formula; system; functional; remark; result
adatom of oxygen on the PtSi(011) surface terminated by silicon atoms; in the b < a < c setting, O surface density 1.3 atoms/nm², global-minimum site; rev-vdW-DF2; metastable, as a structure with a displaced host atom lies lower; "height h of O above the top atoms of the bare surface 1.56 Å; distance from the oxygen atom to its nearest silicon neighbor 1.56 Å; net Bader charge of O -1.29 e"
O(ads) on the W (110) facet; least tightly bound of 3 adsorbed O per cell (5.3 per nm²), on its energetically most favorable site, with the others kept on the surface; rev-vdW-DF2; -; "height h of O above the top atoms of the bare surface 1.25 Å; distance from the oxygen atom to its nearest tungsten neighbor 2.04 Å; distance between O and its nearest O neighbour in the adsorbed layer 2.77 Å; net Bader charge of O -1.06 e"